gaseous TeCl(NEtMe) (name: chloro(ethylmethylamido)tellurium) was studied in binary-encounter-Bethe (BEB) theory on Hartree-Fock orbitals with an ωB97M-V threshold (remark: not checked against measurements), where its total ionisation cross section σ_ion for 10 eV electrons equals 0.546 Å², its total ionisation cross section σ_ion for 12 eV electrons equals 1.35 Å², its total ionisation cross section σ_ion for 15 eV electrons equals 3.28 Å², its total ionisation cross section σ_ion for 20 eV electrons equals 7.30 Å², its total ionisation cross section σ_ion for 30 eV electrons equals 12.9 Å² and its total ionisation cross section σ_ion for 50 eV electrons equals 17.3 Å².
gaseous InF(NH2) (name: amidofluoroindium) was studied in binary-encounter-Bethe (BEB) theory on Hartree-Fock orbitals with an ωB97M-V threshold (remark: not checked against measurements), where its total ionisation cross section σ_ion for 10 eV electrons equals 0.115 Å², its total ionisation cross section σ_ion for 12 eV electrons equals 0.399 Å², its total ionisation cross section σ_ion for 15 eV electrons equals 0.970 Å², its total ionisation cross section σ_ion for 20 eV electrons equals 2.31 Å², its total ionisation cross section σ_ion for 30 eV electrons equals 4.29 Å² and its total ionisation cross section σ_ion for 50 eV electrons equals 6.39 Å².